{"compound": "O₄SeTe", "space_group": "#9", "system": "point defect Sn_Te, in the growth regime where the defect forms most readily", "method": "r2SCAN with HSE06 band edges", "remark": "further charges may be stable", "formation energy ΔEf with the Fermi level at the center of the bandgap [eV]": 1.15}
{"compound": "K3CeCd2O6", "space_group": "C2/m", "method": "r2SCAN meta-GGA", "volume per atom [Å³/atom]": 15.8}
{"compound": "Au₃Ti₂Zr₃", "space_group": "#193", "system": "Au-197 Mossbauer data", "method": "r2SCAN meta-GGA", "Mössbauer quadrupole splitting of gold [mm/s]": 2.29, "electric field gradient (EFG) Vzz at gold nuclei [×10²¹ V/m²]": 20.7, "asymmetry parameter of the electric field gradient at Au": 0.51}
{"compound": "MnPd₂Zn", "space_group": "#139", "method": "r2SCAN+SOC", "orbital moment of Mn for c-axis magnetisation [Bohr magnetons]": 0.014, "manganese orbital moment m_orb for S ∥ a [Bohr magnetons]": 0.014}
{"compound": "Mn₄RuV₅", "space_group": "#123", "method": "r2SCAN+SOC", "orbital moment of Ru for c-axis magnetisation [Bohr magnetons]": 0.032, "ruthenium orbital moment m_orb for S ∥ a [Bohr magnetons]": 0.030}
{"compound": "AgCl₆OsRb", "space_group": "#1", "method": "r2SCAN+rVV10", "electron effective mass along the a axis [m_e]": 2.3}
{"compound": "Se₈SnTi₄", "space_group": "#166", "method": "HSE06 hybrid DFT", "maximum absolute local magnetic moment on Ti (atomic-sphere integration) [Bohr magnetons]": 0.86}
{"compound": "α-Al₄C₄Si", "method": "HSE06+SOC", "relaxation-time-normalized electrical conductivity of the undoped crystal at 900 K [×10¹⁸ per Ω m s]": 9.7e-05}
{"compound": "glassy S₀.₈Si₀.₁₁Sb₀.₀₉", "method": "r2SCAN+D3", "remark": "a learned potential made the glass; the network and its density may be an artifact of the potential", "energy of formation [eV atom⁻¹]": -0.229}
{"compound": "AgAuCu", "space_group": "#12", "system": "Au-197 Mossbauer data", "method": "r2SCAN meta-GGA", "Mössbauer quadrupole splitting of gold [mm/s]": 0.79, "electric field gradient (EFG) Vzz at gold nuclei [×10²¹ V/m²]": 6.80, "asymmetry parameter of the electric field gradient at Au": 0.77}
{"compound": "AuGa₃Y", "space_group": "#107", "method": "r2SCAN meta-GGA", "electric field gradient (EFG) Vzz at gold nuclei [×10²¹ V/m²]": -10.7, "asymmetry parameter of the electric field gradient at Au": 0.00, "magnitude of e²qQ/h at the Au site [MHz]": 142, "highest NQR transition frequency for Au [MHz]": 71.0}
{"compound": "rock-salt barium oxide", "space_group": "#225", "system": "point defect Oᵢ", "method": "r2SCAN with HSE06 band edges", "remark": "further charges may be stable", "E_CBM - E(0/2-) [eV]": 1.27}
{"compound": "AuPd₄V", "space_group": "#47", "method": "r2SCAN meta-GGA", "maximum magnon velocity [km/s]": 92}
{"compound": "Au₂CaGa₄Pd", "space_group": "#166", "system": "Au-197 Mossbauer data", "method": "r2SCAN meta-GGA", "Mössbauer quadrupole splitting of gold [mm/s]": 2.75, "electric field gradient (EFG) Vzz at gold nuclei [×10²¹ V/m²]": 25.9, "asymmetry parameter of the electric field gradient at Au": 0.00}
{"compound": "CrIn₂Zr₆", "space_group": "#189", "method": "r2SCAN meta-GGA", "paramagnetic Curie temperature θp [K]": -526}
{"compound": "tetragonal MnPd(001)/tetragonal yttrium disilicide (001) interface", "method": "r2SCAN+rVV10", "work of interfacial separation [J m⁻²]": 4.16, "contact potential [eV]": 0.16}